Simulation summary

crystal	case	functional	remark	mean initial-state O 1s core-level shift (CLS) in binding energy due to the defect for 2 atoms at 2.5 Å from its centre [eV]	change in initial-state Zr 3d binding energy caused by the defect at one atom 2.5 Å from its centre [eV]	change in initial-state Zr 3d binding energy caused by the defect at one atom 2.9 Å from its centre [eV]	change in initial-state Zr 3d binding energy caused by the defect at one atom 3.0 Å from its centre [eV]	change in initial-state Hf 4f binding energy caused by the defect at one atom 3.3 Å from its centre [eV]	change in initial-state O 1s binding energy caused by the defect at one atom 3.3 Å from its centre [eV]
orthorhombic Hf0.5Zr0.5O2(100) on amorphous SiO2	interstitial H (charge -1; 4.2 Å into the orthorhombic Hf0.5Zr0.5O2 from the interface; nearest its centre are H at 0.0 Å, Zr at 1.9 Å and Hf at 2.0 Å) in a stack	PBEsol on HSE06 geometries	atoms' shifts narrowly missed their lab check; one small model of the interface; the alloy is an ordered stand-in	-0.15	-0.08	-0.05	-0.09	-0.18	-0.13